Calculated properties

Crystal  Symmetry  System  experimental value  Method  Work function [eV]
CaCu2Al  R-3m  (10-14) surface plane  -  DFT-r2SCAN  3.58
marcasite-type RuAs2  Pnnm  (101) surface  -  DFT-r2SCAN  4.85
ScZr4Os5  P4/m  (3 1 2) surface plane  -  DFT-r2SCAN  3.53
C40 VSi2  -  (11-20) surface plane  VSi2 (P6222): work function = 3.2 eV (298 K)  DFT-PBEsol  4.36
KBi2  Fd-3m  (3 1 1) surface plane  -  DFT-r2SCAN  3.27
ErNiZnSi2  I-4m2  (1 1 2) surface plane, non-spin-polarized  -  DFT-r2SCAN  4.49
HfAl2Si  I4/mmm  (1 1 2) surface plane  -  DFT-r2SCAN  4.28
Hf2Ti3NbN6  C2/m  (1 3 1) surface plane  -  DFT-r2SCAN  2.55
YAlB4  Cmmm  (2 2 1) surface plane  -  DFT-r2SCAN  3.93
Hf2BeAs2  P63/mmc  (10-12) surface plane  -  DFT-r2SCAN  3.92
VO2  I4/m  (1 0 0) surface plane  VO2 (P21/c): work function = 4.81 eV  DFT-r2SCAN  5.58
Zr8Tc  R-3  (10-11) surface plane  -  DFT-r2SCAN  3.41
NaRhPdSb  P4/nmm  (112) surface  -  DFT-PBEsol  3.30
Sc2TiB4S  P-6m2  (0001) surface plane  -  DFT-r2SCAN  5.58
hexagonal RhB  -  (10-12) surface plane  -  DFT-r2SCAN  4.99
Li2MgMn3GeAs2  P4/nmm  (0 0 1) surface plane  -  DFT-r2SCAN  2.70
IrBe2Al  Fm-3m  (1 1 0) surface plane  -  DFT-PBEsol  4.89
Sr7Sn3O2  Cmmm  (010) surface  -  DFT-r2SCAN  3.13
Ca3OsN3  Cmcm  (0 0 1) surface plane  -  DFT-r2SCAN  2.78
TbScSe2  C2/m  (1 1 -2) surface plane  -  DFT-r2SCAN  2.55
RhPdBe2  Fm-3m  (3 3 1) surface plane  -  DFT-PBEsol  4.78
YNi2InO7  P4122  (110) surface, no spin  -  r²SCAN+U  5.60
Li3Pd  Fm-3m  (111) surface  -  DFT-r2SCAN  2.93
ReRuP  Pnma  (2 1 0) surface plane  -  DFT-r2SCAN  4.69
ZnSb2  I41/amd  (1 0 3) surface plane  -  DFT-r2SCAN  4.78
C49 TiSi2  Cmcm  (150) surface  TiSi2 (Fddd): work function = 3.95 eV  DFT-r2SCAN  4.46
YScZr2N4  P4/mmm  (1 1 0) surface plane  -  DFT-r2SCAN  1.85
Sr5Pd4S  Immm  (0 1 0) surface plane  -  DFT-r2SCAN  2.52
Ti2Be2C3  R-3m  (01-15) surface plane  -  DFT-r2SCAN  4.24
VB  I41/amd  (1 1 0) surface plane  -  DFT-r2SCAN  4.61
La3Ag  P4/mmm  (1 0 1) surface plane  -  DFT-r2SCAN  3.17
TiNbN2  R-3m  (10-14) surface  -  DFT-r2SCAN  2.87